Computed values

At the HSE06 level, interstitial O atom in the vicinity of the a-Al2O3/a-In3GaZn2O8 interface (7.3 Å into the amorphous In3GaZn2O8 from interface 2, bonded to 1 In + 1 O + 1 Zn at charge +2, bonded to 2 In + 2 Zn at charge -2) (remark: one site in one model; a metastable level; this method missed its lab check) shows an ε(+1/0) − E_VBM, a-In3GaZn2O8 of 1.04 eV, a depth of the (+1/0) defect level below the conduction band edge of amorphous In3GaZn2O8 of 1.22 eV, an ε(+1/0) − E_VBM, a-Al2O3 of 1.50 eV and a depth of the (+1/0) defect level below the conduction band edge of amorphous Al2O3 of 3.93 eV. According to TASK, In_Hf near the a-HfO2/a-In3GaZn2O8 interface (1.2 Å into the amorphous HfO2 from interface 2, at a site bonded to 6 O) (remark: one site in one model; involves a charge at which the stack's own anions bond to each other; the same calculation in HSE06 missed its lab check) has an ε(+1/-1) − E_VBM, a-In3GaZn2O8 of 0.24 eV.